According to MACE-MPA-0 (machine-learned potential), CuGaTi2O6 [P4/mmm] has a lowest zone-center optical phonon frequency (negative if imaginary) of -218.8 cm⁻¹. At the GGA-PBEsol level, orthorhombic W2MoSi6 [C222, no. 21] (biaxially strained by -0.75% in the (001) plane) shows a lowest zone-center optical phonon frequency (negative if imaginary) of 156.5 cm⁻¹.